Computed values

Crystal  Space group  Theory  Energy width ΔE of the hyperbolic window [eV]  Mean ε2 over 800–2500 nm (interband only, no Drude term)
Nb5Ga  Cmmm  r2SCAN  0.00  55
AuLa8Zn2  C2/m  r2SCAN  0.00  55
Sr2PtBiN  P4/mmm  r²SCAN+rVV10  2.08  4.8
AgIn2Sr2  Amm2  r2SCAN  0.00  31
Bi2OSr3  Cmcm  r²SCAN+rVV10  2.11  1.4
Au8In3La3  Immm  r2SCAN  0.00  54
Pb2TcTh6  P-62m  r2SCAN  0.00  68
Ca2Ge6Sr  P6/mmm  r2SCAN  0.00  29